Computed values

formula; functional; work of separation [J/m²]; shortest distance across [Å]; interface dipole [eV]
cubic MgSe(100)/TiO₂(112) [I4₁/amd] junction; r²SCAN+rVV10; 1.16; 1.99; -0.820
tetragonal PbBrF(001)/cubic PbTe(100) junction; r²SCAN+rVV10; 0.239; 3.48; -0.255